{"compound": "C₂₆H₁₆N₈O₂", "space_group": "P-1", "method": "r2SCAN+rVV10", "distance between the nearest hydrogen and nitrogen atoms [angstrom]": 1.01, "distance between the nearest hydrogen and oxygen atoms [angstrom]": 1.02, "distance between the nearest carbon and hydrogen atoms [angstrom]": 1.08, "distance between the nearest carbon and nitrogen atoms [angstrom]": 1.16, "distance between the nearest carbon and oxygen atoms [angstrom]": 1.32, "shortest C–C distance [angstrom]": 1.35}
{"compound": "CrMnIr₄Ga₂", "space_group": "P4/mmm", "method": "r2SCAN meta-GGA", "distance between the nearest chromium and iridium atoms [angstrom]": 2.60, "distance between the nearest iridium and gallium atoms [angstrom]": 2.60, "distance between the nearest manganese and iridium atoms [angstrom]": 2.63}
{"compound": "manganous sulfate", "space_group": "C2/c", "method": "r2SCAN+U", "distance between the nearest sulfur and oxygen atoms [angstrom]": 1.48, "distance between the nearest manganese and oxygen atoms [angstrom]": 2.11}
{"compound": "CaTaRu₂", "space_group": "P4/mmm", "method": "r2SCAN meta-GGA", "distance between the nearest tantalum and ruthenium atoms [angstrom]": 2.68, "distance between the nearest calcium and ruthenium atoms [angstrom]": 3.01}